First-principles data

| formula | symmetry | observed | method | heat of formation [eV/atom] |
|---|---|---|---|---|
| double perovskite Ba₂CaTeO₆ | - | - | HSEsol | -2.54 |
| orthorhombic perovskite CdHfO₃ | - | - | r2SCAN | -2.77 |
| chalcopyrite LiInSe2 | I-42d | - | r2SCAN+rVV10 | -1.03 |
| β-USi2 | P6/mmm | USi2 (phase not stated): formation enthalpy -31 kcal/mol (298 K) | PBEsol | -0.32 |
| Zr₇SnMo₈O₃₂ | I-4, tetragonal | - | r2SCAN+U | -2.78 |
| Sc₂BiSe | P6₃/mmc, hexagonal | - | r2SCAN+rVV10 | -1.28 |
| RhBiSb | P21/c | - | r2SCAN+rVV10 | -0.38 |
| Sm₂(CN₂)₃ | R-3c, rhombohedral | - | r2SCAN | -0.88 |
| Sr₂ThO₄ | Pbam, orthorhombic | - | r2SCAN | -3.48 |
| La₂O₂Te | I4/mmm, tetragonal | - | r2SCAN | -3.31 |
| MoPt2-type WPt₂ | - | - | PBEsol | -0.38 |
| ZrTaN | P3m1, trigonal | - | r2SCAN | -1.17 |